crystal & space group & case & theory & remark & ²⁷Al principal hyperfine constant A$_{ii}$ (smallest in magnitude) [MHz] & intermediate-magnitude principal value of the ²⁷Al hyperfine tensor [MHz] & largest-magnitude principal component of A(²⁷Al) [MHz] \\
\hline
α-Al2O3 & R-3c & interstitial N, charge 0, spin 1/2, about C1 symmetry, nucleus: Al with 6 O at 1.72 to 1.98 Å, 2.51 Å from the atom with the most spin & HSE06 & the isotropic part lacks core polarization & 9.23 & 9.71 & 18.8 \\